First-principles data

Q: What does rev-vdW-DF2 give for CH₃Cl adsorbed on CsCl-type RuSi(110) with Ru/Si termination?
A: The shortest Cl–Ru bond length between adsorbate and surface is 2.57 Å, the longest carbon-hydrogen bond length in the adsorbate is 1.10 Å and the intramolecular C–Cl bond length of the adsorbed species is 1.81 Å.

Q: What does r2SCAN+rVV10 give for SiMe2Cl2 adsorbed on bare Ru(0001) (not dissociated, surface concentration 0.99E14 cm-2) (remark: at best metastable, as a reacted form is lower in r2SCAN+rVV10)?
A: The shortest bond from adsorbate Cl to surface Ru is 2.62 Å, the largest change in Si–Cl bond distance upon adsorption is 0.029 Å and the largest change in Si–C bond distance upon adsorption is -0.011 Å.

Q: What does vdW-DF2 give for Si(nPr)Cl3 adsorbed on bare RuO2(110) (not dissociated, surface concentration 0.85E14 cm-2) (remark: at best metastable, as a reacted form is lower in r2SCAN+rVV10)?
A: The shortest bond from adsorbate Cl to surface Ru is 2.73 Å.

Q: What does r2SCAN+rVV10 give for WCl₆ adsorbed on the clean RuAl(110) surface (not dissociated, surface concentration 1.00E14 cm-2) (remark: at best metastable, as a reacted form is lower in r2SCAN+rVV10)?
A: The shortest bond from adsorbate Cl to surface Ru is 2.40 Å, the shortest bond from adsorbate Cl to surface Al is 2.54 Å and the largest change in W–Cl bond distance upon adsorption is 0.220 Å.